bare Ru(0001), surface Ru atom (bonded to 9 Ru, and to 2 C and Hf of the adsorbate; 0.1 Å above the adsorbate-free surface's top heavy atom) beside intact adsorbed HfCp2Me2, coverage 0.99 per nm²
functional: r2SCAN on r2SCAN+rVV10 geometries
remark: partly dissociated, with a bond stretched by over 18%
Bader atomic charge q(Ru) in the electronic ground state: 0.08 e
atoms-in-molecules (AIM) charge on Ru with the core vacancy present and its charge counted: -0.21 e